rMS-RPBEl predicts that the (112̄0) surface plane of CaNiSi₂ (P6₃/mmc) (9.6 Å slab) (remark: doubtful: it includes the strain energy of another functional's geometry) has a γ_surf of 1.0 J/m2.
PBEsol+D3(BJ) gives the (101) surface plane of Mg₅Zn₄Al₄ (I4/m) (11.3 Å slab) (remark: doubtful: it includes the strain energy of another functional's geometry) a γ_surf of 1.3 J/m2.